DFT results

crystal & system & method & remark & result \\
\hline
w-GaN:Sc with Sc at 16.7% of cation sites & (0001) film, -2% epitaxial strain, one Ga$_{40}$Sc$_{8}$N$_{48}$ SQS supercell & GGA-PBEsol & not checked against measurements & static dielectric constant perpendicular to c at fixed strain 10.30; static dielectric constant along c at fixed strain 11.74 \\
w-AlN:Sc with Sc at 41.7% of cation sites & no applied stress, one SQS realization with cell contents Al$_{28}$Sc$_{20}$N$_{48}$ & r2SCAN+rVV10 & - & static dielectric constant perpendicular to c at fixed strain 9.77; static dielectric constant along c at fixed strain 14.07 \\
w-AlN:Er with Er at 41.7% of cation sites & no applied stress, one SQS realization with cell contents Al$_{28}$Er$_{20}$N$_{48}$ & HSE06 hybrid DFT & - & static dielectric constant perpendicular to c at fixed strain 10.21; static dielectric constant along c at fixed strain 13.21 \\
wurtzite ZnO with Se on 8.33% of the anion sites & stress-free, Zn48O44Se4 cell & GGA-PBEsol & not checked against measurements & static dielectric constant perpendicular to c at fixed strain 10.64; static dielectric constant along c at fixed strain 12.00 \\
wurtzite ZnO with Mg on 16.7% of the cation sites & (0001) film at +2% biaxial strain, one quasi-random Zn40Mg8O48 cell & DFT-LDA & not checked against measurements & static dielectric constant perpendicular to c at fixed strain 8.67; static dielectric constant along c at fixed strain 9.79 \\
w-AlN:Sb with Sb at 4.17% of cation sites & no applied stress, one SQS realization with cell contents Al$_{46}$Sb$_{2}$N$_{48}$ & r2SCAN meta-GGA & - & static dielectric constant perpendicular to c at fixed strain 8.45; static dielectric constant along c at fixed strain 10.95 \\
wurtzite Al0.67Sc0.33N with Ti on 4.17% of the cation sites and C on 4.17% of the anion sites & stress-free, one quasi-random Al30Sc16Ti2C2N46 cell & DFT-LDA & - & static dielectric constant perpendicular to c at fixed strain 10.37; static dielectric constant along c at fixed strain 15.13 \\
Mg/Ge co-substituted wurtzite GaN with cation-site fractions of 16.7% Mg and 16.7% Ge & no applied stress, one SQS realization with cell contents Ga$_{32}$Mg$_{8}$Ge$_{8}$N$_{48}$ & DFT-LDA & not checked against measurements & static dielectric constant perpendicular to c at fixed strain 9.89; static dielectric constant along c at fixed strain 10.86 \\
w-ZnO:Cd with Cd at 4.17% of cation sites & no applied stress, one SQS realization with cell contents Zn$_{46}$Cd$_{2}$O$_{48}$ & GGA-PBEsol & not checked against measurements & static dielectric constant perpendicular to c at fixed strain 10.29; static dielectric constant along c at fixed strain 11.12 \\
Zn/Hf co-substituted wurtzite AlN with cation-site fractions of 16.7% Zn and 16.7% Hf & no applied stress, one SQS realization with cell contents Al$_{32}$Zn$_{8}$Hf$_{8}$N$_{48}$ & DFT-LDA & - & static dielectric constant perpendicular to c at fixed strain 9.87; static dielectric constant along c at fixed strain 13.60 \\
wz-AlN with Sc on 25% of all cation sites, ordered into alternate cation layers along c & Al$_{36}$Sc$_{12}$N$_{48}$ supercell, zero stress & DFT-LDA & - & static dielectric constant perpendicular to c at fixed strain 9.52; static dielectric constant along c at fixed strain 11.57 \\
w-ZnO:Mg with Mg at 41.7% of cation sites & no applied stress, one SQS realization with cell contents Zn$_{28}$Mg$_{20}$O$_{48}$ & r2SCAN meta-GGA & not checked against measurements & static dielectric constant perpendicular to c at fixed strain 7.05; static dielectric constant along c at fixed strain 8.05 \\
Ca/Zr co-substituted wurtzite AlN with cation-site fractions of 4.17% Ca and 4.17% Zr & no applied stress, one SQS realization with cell contents Al$_{44}$Ca$_{2}$Zr$_{2}$N$_{48}$ & GGA-PBEsol & - & static dielectric constant perpendicular to c at fixed strain 8.85; static dielectric constant along c at fixed strain 11.02 \\
wurtzite ZnS with Mg on 8.33% of the cation sites & stress-free, one quasi-random Zn44Mg4S48 cell & r2SCAN+rVV10 & not checked against measurements & static dielectric constant perpendicular to c at fixed strain 8.00; static dielectric constant along c at fixed strain 8.48; ε$_{∞}$,⊥ 5.24; ε$_{∞}$ parallel to c 5.35 \\
w-GaN:Gd with Gd at 50% of cation sites & no applied stress, one SQS realization with cell contents Ga$_{24}$Gd$_{24}$N$_{48}$ & HSE06 hybrid DFT & not checked against measurements & static dielectric constant perpendicular to c at fixed strain 12.46; static dielectric constant along c at fixed strain 17.29 \\
Ca/Si co-substituted wurtzite AlN with cation-site fractions of 16.7% Ca and 16.7% Si & (0001) film, -1% epitaxial strain, one Al$_{32}$Ca$_{8}$Si$_{8}$N$_{48}$ SQS supercell & r2SCAN meta-GGA & not checked against measurements & static dielectric constant perpendicular to c at fixed strain 8.92; static dielectric constant along c at fixed strain 11.58 \\
wurtzite Ga0.75Sc0.25N with Gd on 4.17% of the cation sites & stress-free, one quasi-random Ga34Sc12Gd2N48 cell & GGA-PBEsol & not checked against measurements & static dielectric constant perpendicular to c at fixed strain 11.32; static dielectric constant along c at fixed strain 13.86 \\
w-Al$_{0.75}$Sc$_{0.25}$N:Y with Y at 16.7% of cation sites & (0001) film, +2% epitaxial strain, one Al$_{28}$Sc$_{12}$Y$_{8}$N$_{48}$ SQS supercell & DFT-LDA & not checked against measurements & static dielectric constant perpendicular to c at fixed strain 11.00; static dielectric constant along c at fixed strain 17.51 \\
Ca/Si co-substituted wurtzite Al$_{0.75}$Sc$_{0.25}$N with cation-site fractions of 4.17% Ca and 4.17% Si & no applied stress, one SQS realization with cell contents Al$_{32}$Sc$_{12}$Si$_{2}$Ca$_{2}$N$_{48}$ & r2SCAN+rVV10 & - & static dielectric constant perpendicular to c at fixed strain 9.35; static dielectric constant along c at fixed strain 12.41 \\
Ca/Si co-substituted wurtzite AlN with cation-site fractions of 8.33% Ca and 8.33% Si & (0001) film, +2% epitaxial strain, one Al$_{40}$Ca$_{4}$Si$_{4}$N$_{48}$ SQS supercell & r2SCAN+rVV10 & not checked against measurements & static dielectric constant perpendicular to c at fixed strain 8.83; static dielectric constant along c at fixed strain 10.30 \\
Ga/Gd co-substituted wurtzite AlN with cation-site fractions of 8.33% Ga and 8.33% Gd & no applied stress, one SQS realization with cell contents Al$_{40}$Ga$_{4}$Gd$_{4}$N$_{48}$ & GGA-PBEsol & - & static dielectric constant perpendicular to c at fixed strain 9.31; static dielectric constant along c at fixed strain 10.92 \\
Zn/Si co-substituted wurtzite AlN with cation-site fractions of 16.7% Zn and 16.7% Si & (0001) film, 0% epitaxial strain, one Al$_{32}$Zn$_{8}$Si$_{8}$N$_{48}$ SQS supercell & r2SCAN+rVV10 & not checked against measurements & static dielectric constant perpendicular to c at fixed strain 8.52; static dielectric constant along c at fixed strain 9.68 \\
wz-Al$_{0.75}$Sc$_{0.25}$N with Si and compensating vacancies on 6.25% and 2.08% of the cation lattice sites, respectively & (0001) film, 0% epitaxial strain, one Al$_{32}$Sc$_{12}$Si$_{3}$N$_{48}$ SQS supercell & GGA-PBEsol & not checked against measurements & static dielectric constant perpendicular to c at fixed strain 9.82; static dielectric constant along c at fixed strain 13.14 \\
w-Al$_{0.67}$Sc$_{0.33}$N:Ga with Ga at 8.33% of cation sites & (0001) film, +2% epitaxial strain, one Al$_{28}$Sc$_{16}$Ga$_{4}$N$_{48}$ SQS supercell & GGA-PBEsol & not checked against measurements & static dielectric constant perpendicular to c at fixed strain 10.47; static dielectric constant along c at fixed strain 16.56 \\